Simulation summary

At the r2SCAN with semicore states level, a Ga atom (bonded to 4 O at 1.83 to 1.87 Å) in low-density amorphous InGaZnO₄ (5.53 g/cm³) (pristine structure from quench run 1) (remark: such values missed their lab check; a learned potential made the glass) shows a ⁷¹Ga quadrupole coupling constant (C_Q) of -14.0 MHz.